near-interface Si dangling bond (two C and one O back-bonds) at SiO2/3C-SiC(001), 0.8 Å into the 3C-SiC from interface 1, total charge 0, reaction: Si• + H2 → Si-H + H | HSE06 (remark: one path at one site in one model; may include a change elsewhere in the stack; the reactants have a lower arrangement; this method missed its lab check) | IS energy referenced to the separated reactants, neutral dangling bond and gas-phase H2 0.86 eV